Calculated properties

GGA-PBEsol predicts that Y2Mn3FeGe4 [C222] has a mean bond length at the Fe site for 4-fold coordination of 2.383 Å.

GGA-PBEsol gives yttrium manganese iron germanide (Y2MnFe3Ge4) [C222] a mean bond length at the Fe site for 4-fold coordination of 2.340 Å.